Computed values

Hf₄GaBi (No. 97) / DFT-r2SCAN / interband ε2 (3 eV): 16 / interband ε2 (5 eV): 10
Sr₄CdZn (No. 123) / DFT-r2SCAN / interband ε2 (3 eV): 3.5 / interband ε2 (5 eV): 3.2
Ca₃Pd₄ (No. 148) / DFT-r2SCAN / interband ε2 (3 eV): 8.5 / interband ε2 (5 eV): 4.5
Fe₃Co (No. 51) / DFT-r2SCAN / interband ε2 (3 eV): 16 / interband ε2 (5 eV): 5.6
Ca₂ScPt₄Ge₃ (No. 115) / DFT-r2SCAN / interband ε2 (3 eV): 10 / interband ε2 (5 eV): 7.6
iron diboride (No. 59) / DFT-r2SCAN / interband ε2 (3 eV): 17 / interband ε2 (5 eV): 11
YSc3Ir4 (P4/mmm) / DFT-r2SCAN / interband ε2 (0.5 eV): 72 / interband ε2 (0.75 eV): 68 / interband ε2 (1 eV): 60 / interband ε2 (1.25 eV): 36 / interband ε2 (1.5 eV): 23 / interband ε2 (2 eV): 10
La₆As₂TeS₃ (No. 12) / r²SCAN+rVV10 / interband ε2 (0.5 eV): 43 / interband ε2 (0.75 eV): 12 / interband ε2 (1 eV): 4.4 / interband ε2 (1.25 eV): 2.3 / interband ε2 (1.5 eV): 1.5 / interband ε2 (2 eV): 1.5
V2H (I41/amd) / DFT-r2SCAN / interband ε2 (3 eV): 21 / interband ε2 (5 eV): 7.8
Sc4Zn2GaAl (R-3m) / DFT-r2SCAN / interband ε2 (0.5 eV): 32 / interband ε2 (0.75 eV): 10 / interband ε2 (1 eV): 9.7 / interband ε2 (1.25 eV): 18 / interband ε2 (1.5 eV): 33 / interband ε2 (2 eV): 25
CaRhBi3 (Amm2) / r²SCAN+rVV10 / interband ε2 (0.5 eV): 39 / interband ε2 (0.75 eV): 42 / interband ε2 (1 eV): 40 / interband ε2 (1.25 eV): 33 / interband ε2 (1.5 eV): 28 / interband ε2 (2 eV): 20
Zr₄In₃Al (No. 123) / DFT-r2SCAN / interband ε2 (3 eV): 16 / interband ε2 (5 eV): 12